First-principles data

compound, symmetry, functional, result
LuPd2, #139, PBE, lowest optical-branch frequency at the BZ center (negative for an imaginary mode) 104.2 1/cm
CaIn2Te4, I-4, PBEsol, lowest optical-branch frequency at the BZ center (negative for an imaginary mode) 47.25 1/cm; average electronic part of the relative permittivity 9.306; orientationally averaged refractive index in the long-wavelength limit 3.050